First-principles data

When the scandium–nitrogen complex (Sc_Zr–N_O) in monoclinic ZrO2 (charge +1, spin 1/2, on the O site with 3 Zr at a mean 2.09 Å, about C1 symmetry, nucleus: Zr with 7 O at 2.08 to 2.28 Å, 3.14 Å from the atom with the most spin) is calculated with HSE06 (remark: the isotropic part is numerically unsure by about 3 MHz; the isotropic part lacks core polarization), the ⁹¹Zr isotropic hyperfine coupling constant is -13.1 MHz.